Computed values

hexagonal osmium diboride (space group P6$_{3}$/mmc, no. 194) by HSE06+D3 => magnetic moment 0.00 μB per atom
rhombohedral V$_{14}$OsSb (space group R-3m, no. 166) by r²SCAN => magnetic moment 0.00 μB per atom
CaPt2Ge2 (space group I4/mmm) by r²SCAN => magnetic moment 0.00 μB per atom
tetragonal YScSe$_{4}$ (space group P4mm, no. 99) by optB86b-vdW => magnetic moment 0.00 μB per atom
orthorhombic TlZrTe$_{3}$ (space group Pmmn, no. 59) by r2SCAN+rVV10 => magnetic moment 0.00 μB per atom
trigonal Nb$_{2}$Pd (space group P-3m1, no. 164) by r²SCAN => magnetic moment 0.00 μB per atom
tetragonal PrB$_{2}$C$_{2}$ (space group P4/mbm, no. 127) by r2SCAN+rVV10 (remark: 4f moments left out) => magnetic moment 0.00 μB per atom
orthorhombic NbMoB$_{3}$ (space group Cmcm, no. 63) by r²SCAN => magnetic moment 0.00 μB per atom